Calculated properties

an O vacancy near the interface of Al2O3 on In-terminated InAs(001), 0.4 Å into the amorphous Al2O3 from interface 1, the upper cation-terminated (001) face of InAs against Al2O3
functional: TASK
remark: one site in one model; includes a wider rearrangement of the stack; a lower structure may be missing; the same calculation in HSE06 missed its lab check
trap energy E<sub>T</sub> − E<sub>V</sub> for the +2/0 transition, with respect to the InAs valence band: 0.42 eV